Simulation summary

1. Cu2 O2 Sr1 in I41/amd, temperature: 600, carriers: electrons, doping: 19: r2SCAN+U effective polar phonon energy 32 meV, longitudinal modulus used as AMSET input 124 GPa
2. Ca1 Cu2 O4 in I41/a, temperature: 300, carriers: holes, doping: 19: r2SCAN+U effective polar phonon energy 46 meV, longitudinal modulus used as AMSET input 209 GPa
3. Ag2ZnGeTe4 in I-4, temperature: 600, carriers: electrons, doping: 19: r²SCAN effective polar phonon energy 19 meV, longitudinal modulus used as AMSET input 68 GPa
4. F1 Na1 O4 S1 Zn1 in C2/c: phonons at Γ and the response to a field (r2SCAN) effective polar phonon energy 29 meV